{"compound": "Ca3OSn", "space_group": "P6_3/mmc", "method": "hybrid DFT (HSE06)", "theoretical electronic band gap [eV]": 0.87}
{"compound": "TlGaSe2", "space_group": "I4/mcm", "method": "hybrid DFT (HSE06)", "theoretical electronic band gap [eV]": 0.93, "expt.": "TlGaSe2 (C2/c): band gap = 1.93 eV (indirect)"}